Calculated properties

Calculations on Co impurity at the Σ5 (310)[001] symmetric tilt grain boundary in face-centered cubic Ir (lowest-energy site, one solute atom per 0.94 nm²) with r2SCAN meta-GGA yield a distance between the cobalt solute and its closest iridium neighbor of 2.45 angstrom, a net atomic charge of the Co solute (Bader) of 0.56 e, an on-site moment of the Co solute by Hirshfeld population analysis of 1.94 Bohr magnetons and a Co solute Voronoi volume of 14.3 Å3.